Simulation summary

When the reaction O-H* + RuO4 → O-RuO3(OH)* at a full inhibitor layer of trimethoxy(phenyl)silane (bound by SiPh(OMe)3 + H* → SiC8H11O2* + CH4O; 2.1 per nm²) on amorphous SiO2 surface bearing 4.1 OH groups per nm² (1.45 nm² cell) is calculated with r2SCAN+rVV10 (remark: one patch of a glass that a learned potential made; the slab has a lower form), the reacting H-O distance at the transition state (shortest of 4) is 1.09 Å, the reacting H-O distance at the transition state (longest of 4) is 1.37 Å and the reacting Ru-O distance at the transition state is 2.19 Å.